At the DD-RSH-CAM level, a Li-for-Hg substitution (Li_Hg) in tetragonal Mg2HgCdSe4 (space group I-42m, no. 121) (remark: further charges may be stable) shows a transition level above valence band (+1/-1) of 0.64 eV and a transition level below conduction band (+1/-1) of 1.94 eV.